Computed values

According to r2SCAN with spin-orbit coupling, by independent particles and with the shift to HSE06's gap, at 589 nm, Mg2Zn5Al2O14H14Br4Cl2F4 (P-1) (gap: HSE06, wavelength: 589, thickness: 500) has a refractive index n at 589 nm with SOC (below the direct band gap) of 1.93 and a refractive-index anisotropy Δn at 589 nm (when below the direct energy gap, including spin-orbit effects) of 0.854.
At the r2SCAN with spin-orbit coupling, by independent particles and with the shift to HSE06's gap, at 589 nm level, tetragonal ScAlTeO6 (P42nm) (gap: HSE06, wavelength: 589, thickness: 500) shows a refractive index n at 589 nm with SOC (below the direct band gap) of 1.94 and a refractive-index anisotropy Δn at 589 nm (when below the direct energy gap, including spin-orbit effects) of 0.098.